Crystal & Functional & Distance to the nearest Cu atom (at the easiest hop's saddle) [Å] & Height above the clean surface's outermost atom (at the easiest hop's saddle) [Å] & Bader charge (at the easiest hop's saddle) [e] & Magnitude of its Hirshfeld spin moment (at the easiest hop's saddle) [μB] \\
\hline
a single Mo adatom on Cu(100) under 1.5% of biaxial tension & r²SCAN+rVV10 & 2.49 & 2.00 & 0.35 & 4.35 \\